First-principles data

| Crystal | Symmetry | System | Method | Remark | Result | lab value |
|---|---|---|---|---|---|---|
| Ba2AuN2 | C2/c | (010) surface, 4.3 Å film | DFT-r2SCAN | - | ionization energy 1.66 eV | - |
| tetragonal CoAl2 | No. 123 | neutral vacant aluminum site, 24-atom host supercell | DFT-r2SCAN | - | density of states within about 0.4 eV of the Fermi level 0.393 states/eV per atom | - |
| Ta6WC7 | P-1 | - | DFT-r2SCAN | - | lattice constant a 4.441 Å; lattice constant b 5.449 Å; lattice constant c 7.039 Å | - |
| orthorhombic CsRbMgMnF6 | No. 47 | - | DFT-PBEsol | - | longitudinal speed of sound in a polycrystal 5.067 km/s; transverse speed of sound in a polycrystal 2.801 km/s; elastic Debye temperature 379.6 K | - |
| TaTe2Se2 | Pma2 | - | DFT-r2SCAN | - | density 7.417 g/cm³; mean distance to the nearest neighbour 2.725 Å; lattice constant a 6.668 Å; lattice constant b 6.309 Å; lattice constant c 6.323 Å; mean distance from Te to its 5 nearest neighbours 2.980 Å | - |
| tetragonal LaAu4Ag2 | No. 139 | lead dopant on a silver site, dopant: Pb, 25% | DFT-r2SCAN | - | density of states within about 0.4 eV of the Fermi level 0.392 states/eV per atom | - |
| Fe3Ge | Pm-3m | - | WC | - | magnetic moment 1.56 μB per atom | saturation moment per atom 1.65 μB (cubic L1_2 (ε1), 0 K) |
| monoclinic Hf2ZrFe4Ge4 | No. 12 | neutral antisite zirconium on the hafnium sublattice, 33-atom host supercell | DFT-r2SCAN | - | net spin moment of the cell 25.98 μB; largest spin moment on one atom 2.629 μB | - |
| orthorhombic AgCuIn4 | No. 69 | palladium dopant on a copper site, on 1 of 4 sublattice sites | DFT-HSE06 | - | density of states within about 0.4 eV of the Fermi level 0.330 states/eV per atom | - |
| Ta4GaGeC2 | P-6m2 | V substituting for Ta (site 2 of 2), 1 in 16 | r2SCAN+rVV10 | - | density of states within about 0.4 eV of the Fermi level 0.389 states/eV per atom | - |
| trigonal Zr2Ni12Si7 | No. 147 | - | OFR2 | - | density of states within about 0.4 eV of the Fermi level 0.532 states/eV per atom | - |
| monoclinic ordered In0.25Al0.75P | No. 8 | neutral vacant indium site, 48-atom host supercell | optB86b-vdW | doubtful: the moment doesn't fit the electron count, so bands are partly filled on this k-mesh | net spin moment of the cell 1.751 μB; largest spin moment on one atom 0.261 μB | - |